Calculated properties

| Formula | Space group | Theory | Result |
|---|---|---|---|
| BaIn₃Bi₂ | C2/m | r2SCAN+rVV10 | Ba 5d projected DOS at the Fermi level (states/eV per Ba atom) 0.46; In 5s projected DOS at the Fermi level (states/eV per In atom) 0.16; In 5p projected DOS at the Fermi level (states/eV per In atom) 0.26; Bi 6s projected DOS at the Fermi level (states/eV per Bi atom) 0.029; Bi 6p projected DOS at the Fermi level (states/eV per Bi atom) 0.51 |
| KScMo₂O₈ | P3̄m1 | r2SCAN + spin-orbit coupling | magnitude of the valence-band spin splitting 0.00 meV; linear-in-k valence-band spin-splitting parameter 0.00 eV Å; spin-orbit-induced spin splitting in the conduction band 0.00 meV; coefficient α of the linear-in-k spin splitting in the conduction band 0.00 eV Å |
| CeAgSi₂ | Cmcm | DFT-r2SCAN | enthalpy of formation -0.54 eV atom⁻¹ |
| Na₃ErCl₆ | P2₁/c | r2SCAN+rVV10 | m*_DOS (electrons) 11 m_e; Nc at 300 K 9e+20 cm⁻³; gap to the next-higher conduction band 0.00 eV; effective mass (holes) 3.9 m_e; mdh* 4.6 m_e; effective DOS Nv (T = 300 K) 2.5e+20 cm⁻³ |
| TcCl₂F₅ | P1̄ | r2SCAN+rVV10 | net magnetization 0.00 μB per atom |
| LaAuZnGa₂ | I4̄m2 | DFT-r2SCAN | unscreened free-electron (Drude) plasma energy 5.53 eV; lowest of the three principal unscreened plasma energies 5.25 eV; first (lowest) plasmon energy 13.18 eV; solar absorptance at zero transmittance 41 %; visible light transmittance of a 10 nm film 25 %; hyperbolic bandwidth 0.00 eV |
| BaSrMgNbO₆ | F4̄3m | DFT-r2SCAN | Bader volume averaged over Ba sites 21.1 Å³; Bader volume averaged over Sr sites 16.9 Å³; Bader volume averaged over Mg sites 4.5 Å³; Bader volume averaged over Nb sites 8.6 Å³; Bader volume averaged over O sites 13.7 Å³ |
| Sc₆CuZn₅ | Cmmm | DFT-r2SCAN | interband imaginary permittivity ε″ at 0.5 eV 11; interband imaginary permittivity ε″ at 0.75 eV 4.5; interband imaginary permittivity ε″ at 1 eV 4.7; interband imaginary permittivity ε″ at 1.25 eV 14; interband imaginary permittivity ε″ at 1.5 eV 18; interband imaginary permittivity ε″ at 2 eV 15 |